Computed values

- gaseous SiMe3(OMe), name: methoxytrimethylsilane: ωB97X-D3(BJ) shortest Si-C distance (center to ligand) 1.861 Å, longest Si-C distance (center to ligand) 1.871 Å, Si-O distance 1.659 Å, smallest C-Si-C angle 109 degrees, largest C-Si-C angle 111 degrees, smallest C-Si-O angle 105 degrees